Computed values

hybrid DFT (HSE06) run on cubic Y2O3, (N_O–V_Y) defect complex, charge +1, spin 1/2, on the Y site with 6 O at a mean 2.28 Å, about C1 symmetry, nucleus: Y with 6 O at 2.22 to 2.44 Å and 1 N at 2.94 Å, 2.94 Å from the atom with the most spin (remark: the isotropic part lacks core polarization) finished: isotropic ⁸⁹Y hyperfine coupling a = 1.60 MHz, axial ⁸⁹Y hyperfine coupling b (A∥ = a + 2b) = -0.32 MHz